DFT results

We ran LAK ΔSCF on r²SCAN geometries on an O atom (neighbours Zn at 1.89 Å (which has 4 O), Zn at 1.98 Å (4 O), Zn at 2.04 Å (3 O), Zn at 2.14 Å (4 O); 2.98 Å from the defect) at interstitial H (charge -1; as H on metal; nearest metals Zn at 1.6 Å, Zn at 1.8 Å, Ga at 3.2 Å, Ga at 3.4 Å and Zn at 3.5 Å) in amorphous Ga-Zn oxide (Ga:Zn = 1:2) (remark: not checked against measurements; a learned potential made the glass; usually not the lowest form at this charge; includes a lasting rearrangement of the glass; without the cell's charged background, about 0.2 eV higher per unit of positive charge) and found that its O 1s chemical shift in binding energy, referenced to the average of all O sites in the defect-free film is -0.34 eV.

We ran LAK ΔSCF on r²SCAN geometries on an O atom (of a hydroxyl; neighbours Ga at 1.89 Å (which has 4 O), Zn at 2.15 Å (4 O), Zn at 2.15 Å (5 O); H at 0.977 Å; 0.98 Å from the defect) at interstitial H (charge +1; as a hydroxyl; nearest metals Ga at 2.3 Å, Zn at 2.6 Å, Zn at 2.6 Å, Ga at 3.1 Å and Zn at 3.1 Å) in amorphous Ga-Zn oxide (Ga:Zn = 2:1) (remark: a learned potential made the glass; without the cell's charged background, about 0.2 eV higher per unit of positive charge) and found that its O 1s chemical shift in binding energy, referenced to the average of all O sites in the defect-free film is 1.91 eV.

We ran PBEsol ΔSCF on r²SCAN geometries on the O_{i}-O_{i} associate in hexagonal lanthanum oxide (charge -2, on the O site with 6 La at 2.73 Å, atom: O with 6 La at 2.50 to 2.62 Å and 8 O at 2.65 to 3.10 Å, part of the defect) (remark: such values missed their lab check) and found that its O 1s core-level shift with respect to the site-averaged pristine bulk value is -1.11 eV.

When an O atom (bonded to H and C, and to Hf of the surface; donating an H bond to O) of intact adsorbed iPrOH on fluorinated m-HfO2(001) with 7.6 bridging F/nm² (coverage 0.95 per nm²) is calculated with r²SCAN ΔSCF on r²SCAN+rVV10 geometries (remark: not checked against measurements; one of several forms of this termination; the surface is metastable, as it has a lower form), the O 1s XPS binding-energy shift w.r.t. O bonded to H and C in gas-phase (CH3)2CHOH is 0.37 eV, the initial-state part of the O 1s shift (relative to O bonded to H and C in gaseous iPrOH) is 2.21 eV and the final-state (screening) part of the O 1s shift (relative to O bonded to H and C in gaseous iPrOH) is -1.84 eV.

We ran r²SCAN ΔSCF on HSE06 geometries on an O atom (bonded to 1 Si at 1.64 Å and 2 Hf at 2.30 to 2.31 Å; 3.3 Å from the defect's centre; 0.9 Å into the amorphous HfO2 from the interface) at interstitial H (charge +1; 0.9 Å into the amorphous SiO2 from the interface) in a stack of bilayer of a-HfO2 on top of a-SiO2 (remark: atoms' shifts narrowly missed their lab check; one small model of the interface) and found that its O 1s CLS vs. the same atom with the defect absent is 0.24 eV.

When an O atom (in HO4Ru; bonded to Ru, and to 2 Si of the surface) of reacted RuO4 (split into HO3Ru (with H from the slab, on Si) and O (on Si)) on fully H-covered Si(110) (one terminal H per top Si) (coverage 0.80 per nm²) is calculated with HSE06 ΔSCF on r²SCAN+rVV10 geometries (remark: not checked against measurements; other products may be lower), the O 1s XPS chemical shift referenced to the O atom bonded to Ru in the free RuO4 molecule is -3.64 eV.

When an O atom (neighbours Ga at 1.83 Å (which has 4 O), Ga at 1.90 Å (4 O), Zn at 1.95 Å (4 O)) in a-Ga-Zn-O (cation ratio Ga:Zn = 5:1) (defect-free, quenched sample 7) is calculated with LAK ΔSCF on r²SCAN geometries (remark: not checked against measurements; a learned potential made the glass), the O 1s chemical shift in binding energy, referenced to the average of all O sites in the defect-free film is -0.18 eV.

When an O atom (neighbours In at 2.05 Å (which has 5 O), In at 2.09 Å (5 O), In at 2.19 Å (6 O); 2.8 Å from the defect) at interstitial H (charge -1; as H on metal; nearest metals Ga at 1.6 Å, In at 2.3 Å, In at 2.9 Å, In at 3.5 Å and In at 3.6 Å) in amorphous In-Ga oxide (In:Ga = 2:1) is calculated with r²SCAN ΔSCF (remark: not checked against measurements; a learned potential made the glass; usually not the lowest form at this charge; includes a lasting rearrangement of the glass; without the cell's charged background, about 0.2 eV higher per unit of positive charge), the O 1s chemical shift in binding energy, referenced to the average of all O sites in the defect-free film is -0.68 eV.